| Formula | Symmetry | System | Method | Remark | Surface formation energy [J/m^2] |
|---|---|---|---|---|---|
| ordered Ag2In0.125Ga0.875BSe4 | I-4, #82 | (103) face | r²SCAN | may be polar | 0.53 |
| ScNi | Pm-3m, #221 | (221) face, without spin polarization | r2SCAN+rVV10 | - | 1.84 |
| ordered Hf0.875Ti0.125SnO4 | Fmmm, #69 | (011) face | r²SCAN | - | 1.41 |
| CrTaO4 | I41md, #109 | (110) face | r²SCAN | - | 1.45 |
| bcc Ba | - | (211) face | r2SCAN+rVV10 | - | 0.47 |
| Cu2ZnGeSeS3 | Cm, #8 | (001) face | r2SCAN+rVV10 | may be polar | 1.23 |
| NiCdIn4 | I4/mcm, #140 | (001) face, without spin polarization | r²SCAN | - | 0.59 |
| CaLaGe3 | Cmcm, #63 | (131) face | r²SCAN | - | 0.68 |
| MnCo5Al2 | P4/mmm, #123 | (100) face | r²SCAN | - | 2.42 |
| Cs3In2Bi2 | Immm, #71 | (001) face | r2SCAN+rVV10 | - | 0.17 |
| chalcopyrite AuInTe2 | - | (100) face | r2SCAN+rVV10 | perhaps lowered by a distortion | 0.31 |
| realgar (As4S4) | P21/c | (023) surface | r2SCAN+rVV10 | - | 0.19 |
| Fe13Ge2 | C2/m, #12 | (801) face | r²SCAN | - | 2.20 |
| Sc4P3Te | R-3m, #166 | (0001) face | r²SCAN | - | 0.92 |
| Hg12Cd11BeO24 | C2/m | (10-2) surface | r²SCAN | - | 0.44 |
| RuNbO4 | I41md, #109 | (110) face | r²SCAN | - | 1.38 |